| compound | symmetry | system | method | remark | result |
|---|---|---|---|---|---|
| cubic Al-Zr compound Al3Zr | Pm-3m, cubic | Zr self-interstitial, in an open site, not as a dumbbell, lowest such form found | PBEsol + dilute-defect thermodynamics with r2SCAN vibrations | not checked against measurements | log₁₀ of the thermal-equilibrium defect concentration per lattice site at 400 °C at exact stoichiometry -25.4; log₁₀ of the thermal-equilibrium defect concentration per lattice site at 400 °C for an 0.2 at.% Al excess -28.7; log₁₀ of the thermal-equilibrium defect concentration per lattice site at 400 °C for an 0.2 at.% Zr excess -22.7 |
| CuAl2 | I4/mcm | Al vacancy | PBEsol + dilute-defect thermodynamics with r2SCAN vibrations | the same calculation in r2SCAN missed its lab check on diffusion in compounds | log₁₀ of the thermal-equilibrium defect concentration per lattice site at 400 °C at exact stoichiometry -9.5; log₁₀ of the thermal-equilibrium defect concentration per lattice site at 400 °C for an 0.2 at.% Al excess -10.2; log₁₀ of the thermal-equilibrium defect concentration per lattice site at 400 °C for an 0.2 at.% Cu excess -8.8 |
| cubic Al-Lu compound Al2Lu | Fd-3m, cubic | missing Lu atom | PBEsol + dilute-defect thermodynamics with r2SCAN vibrations | the same calculation in r2SCAN missed its lab check on diffusion in compounds | log₁₀ of the thermal-equilibrium defect concentration per lattice site at 400 °C at exact stoichiometry -14.9; log₁₀ of the thermal-equilibrium defect concentration per lattice site at 400 °C for an 0.2 at.% Al excess -10.0; log₁₀ of the thermal-equilibrium defect concentration per lattice site at 400 °C for an 0.2 at.% Lu excess -19.8 |
| orthorhombic Al-Ni compound Al3Ni | Pnma, orthorhombic | missing Ni atom | r2SCAN + dilute-defect thermodynamics with r2SCAN vibrations | this method missed its lab check on diffusion in compounds | log₁₀ of the thermal-equilibrium defect concentration per lattice site at 400 °C at exact stoichiometry -7.7; log₁₀ of the thermal-equilibrium defect concentration per lattice site at 400 °C for an 0.2 at.% Al excess -2.6; log₁₀ of the thermal-equilibrium defect concentration per lattice site at 400 °C for an 0.2 at.% Ni excess -11.6 |
| orthorhombic TiSi (titanium silicide) | Pnma, orthorhombic | missing Ti atom | PBEsol + dilute-defect thermodynamics with r2SCAN vibrations | the same calculation in r2SCAN missed its lab check on diffusion in compounds | log₁₀ of the thermal-equilibrium defect concentration per lattice site at 400 °C at exact stoichiometry -16.9; log₁₀ of the thermal-equilibrium defect concentration per lattice site at 400 °C for an 0.2 at.% Si excess -6.9; log₁₀ of the thermal-equilibrium defect concentration per lattice site at 400 °C for an 0.2 at.% Ti excess -27.2 |
| tetragonal Al-Nb compound Al3Nb | I4/mmm, tetragonal | Nb on the Al site, site of multiplicity 4 and symmetry -4m2, D022 structure | r2SCAN + dilute-defect thermodynamics with r2SCAN vibrations | not checked against measurements | log₁₀ of the thermal-equilibrium defect concentration per lattice site at 400 °C at exact stoichiometry -17.9; log₁₀ of the thermal-equilibrium defect concentration per lattice site at 400 °C for an 0.2 at.% Al excess -32.3; log₁₀ of the thermal-equilibrium defect concentration per lattice site at 400 °C for an 0.2 at.% Nb excess -7.1 |
| monoclinic Au-Al compound AuAl | P2_1/m, monoclinic | Al on the Au site, site of multiplicity 2 and symmetry m, lowest such form found, cell with β = 92° | RPBE + dilute-defect thermodynamics with r2SCAN vibrations | not checked against measurements | log₁₀ of the thermal-equilibrium defect concentration per lattice site at 400 °C at exact stoichiometry -5.5; log₁₀ of the thermal-equilibrium defect concentration per lattice site at 400 °C for an 0.2 at.% Al excess -3.0; log₁₀ of the thermal-equilibrium defect concentration per lattice site at 400 °C for an 0.2 at.% Au excess -9.5 |
| Al3Lu | Pm-3m | interstitial Lu, in an open site, not as a dumbbell, lowest such form found | RPBE + dilute-defect thermodynamics with r2SCAN vibrations | not checked against measurements | log₁₀ of the thermal-equilibrium defect concentration per lattice site at 400 °C at exact stoichiometry -19.7; log₁₀ of the thermal-equilibrium defect concentration per lattice site at 400 °C for an 0.2 at.% Al excess -25.0; log₁₀ of the thermal-equilibrium defect concentration per lattice site at 400 °C for an 0.2 at.% Lu excess -12.7 |
| tetragonal Al-V compound Al3V | I4/mmm, tetragonal | Al on the vanadium site, D022 structure | r2SCAN + dilute-defect thermodynamics with r2SCAN vibrations | not checked against measurements; uses lower magnetic states in which it wasn't relaxed | log₁₀ of the thermal-equilibrium defect concentration per lattice site at 400 °C at exact stoichiometry -14.1; log₁₀ of the thermal-equilibrium defect concentration per lattice site at 400 °C for an 0.2 at.% Al excess -4.6; log₁₀ of the thermal-equilibrium defect concentration per lattice site at 400 °C for an 0.2 at.% V excess -21.2 |
| orthorhombic HfSi2 (hafnium silicide) | Cmcm, orthorhombic | Hf on the Si site, site of multiplicity 4 and symmetry m2m, lowest such form found | PBEsol + dilute-defect thermodynamics with r2SCAN vibrations | not checked against measurements | log₁₀ of the thermal-equilibrium defect concentration per lattice site at 400 °C at exact stoichiometry -22.9; log₁₀ of the thermal-equilibrium defect concentration per lattice site at 400 °C for an 0.2 at.% Hf excess -9.6; log₁₀ of the thermal-equilibrium defect concentration per lattice site at 400 °C for an 0.2 at.% Si excess -29.6 |
| cubic Zr-Al compound Zr3Al | Pm-3m, cubic | Zr on the Al site | r2SCAN + dilute-defect thermodynamics with r2SCAN vibrations | not checked against measurements | log₁₀ of the thermal-equilibrium defect concentration per lattice site at 400 °C at exact stoichiometry -5.7; log₁₀ of the thermal-equilibrium defect concentration per lattice site at 400 °C for an 0.2 at.% Al excess -8.6; log₁₀ of the thermal-equilibrium defect concentration per lattice site at 400 °C for an 0.2 at.% Zr excess -2.7 |
| cubic Al-Y compound Al2Y | Fd-3m, cubic | Y on the Al site | r2SCAN + dilute-defect thermodynamics with r2SCAN vibrations | not checked against measurements | log₁₀ of the thermal-equilibrium defect concentration per lattice site at 400 °C at exact stoichiometry -13.3; log₁₀ of the thermal-equilibrium defect concentration per lattice site at 400 °C for an 0.2 at.% Al excess -23.1; log₁₀ of the thermal-equilibrium defect concentration per lattice site at 400 °C for an 0.2 at.% Y excess -2.7 |
| hexagonal Al-W compound Al5W | P6_322, hexagonal | missing Al atom, site of multiplicity 2 and symmetry 3.2, lowest such form found | PBEsol + dilute-defect thermodynamics with r2SCAN vibrations | the same calculation in r2SCAN missed its lab check on diffusion in compounds | log₁₀ of the thermal-equilibrium defect concentration per lattice site at 400 °C at exact stoichiometry -12.3; log₁₀ of the thermal-equilibrium defect concentration per lattice site at 400 °C for an 0.2 at.% Al excess -13.6; log₁₀ of the thermal-equilibrium defect concentration per lattice site at 400 °C for an 0.2 at.% W excess -10.9 |
| cubic Al-Li compound Al3Li | Pm-3m, cubic | Li on the Al site | RPBE + dilute-defect thermodynamics with r2SCAN vibrations | not checked against measurements | log₁₀ of the thermal-equilibrium defect concentration per lattice site at 400 °C at exact stoichiometry -2.1; log₁₀ of the thermal-equilibrium defect concentration per lattice site at 400 °C for an 0.2 at.% Al excess -2.1; log₁₀ of the thermal-equilibrium defect concentration per lattice site at 400 °C for an 0.2 at.% Li excess -2.0 |
| cubic Sc-Al compound ScAl | Pm-3m, cubic | Al self-interstitial, Al-Al dumbbell on Al's site, oriented about ⟨1-10⟩ | r2SCAN + dilute-defect thermodynamics with r2SCAN vibrations | not checked against measurements | log₁₀ of the thermal-equilibrium defect concentration per lattice site at 400 °C at exact stoichiometry -21.5; log₁₀ of the thermal-equilibrium defect concentration per lattice site at 400 °C for an 0.2 at.% Al excess -19.6; log₁₀ of the thermal-equilibrium defect concentration per lattice site at 400 °C for an 0.2 at.% Sc excess -23.2 |
| tetragonal Al-Ta compound Al3Ta | I4/mmm, tetragonal | Ta self-interstitial, Ta-Al dumbbell on Al's site, oriented about ⟨001⟩, D022 structure | PBEsol + dilute-defect thermodynamics with r2SCAN vibrations | not checked against measurements | log₁₀ of the thermal-equilibrium defect concentration per lattice site at 400 °C at exact stoichiometry -47.2; log₁₀ of the thermal-equilibrium defect concentration per lattice site at 400 °C for an 0.2 at.% Al excess -53.7; log₁₀ of the thermal-equilibrium defect concentration per lattice site at 400 °C for an 0.2 at.% Ta excess -42.2 |